Simulation summary

Within DFT (r2SCAN), Zr₂PdZn [P4/mmm] is found to have an average Bader volume of Zr of 15.7 Å³, an average Bader volume of Pd of 23.5 Å³ and an average Bader volume of Zn of 19.1 Å³.

Within DFT (r2SCAN), LaNiSb [P6₃/mmc] is found to have an antimony 5s occupation number per atom of 1.5, an antimony 5s band centre (filled states only, Fermi level at zero) of -9.78 eV, an antimony 5p occupation number per atom of 3.7 and an antimony 5p band centre (filled states only, Fermi level at zero) of -3.08 eV.

Within r²SCAN+rVV10, Ba₂UMg₂As₄ [C2/m] is found to have a barium 5p occupation number per atom of 6.0, a barium 5p band centre (filled states only, Fermi level at zero) of -13.91 eV, a uranium 6d occupation number per atom of 2.6, a uranium 5f occupation number per atom of 2.9, a uranium 5f band centre (filled states only, Fermi level at zero) of -0.88 eV and an arsenic 4s occupation number per atom of 1.7.

Y3Pd12Cu [P4/mmm] was studied in DFT (r2SCAN), where its Y 4d contribution to N(E_F) in states per eV per Y atom equals 0.43, its Pd 4d contribution to N(E_F) in states per eV per Pd atom equals 0.61 and its Cu 3d contribution to N(E_F) in states per eV per Cu atom equals 0.40.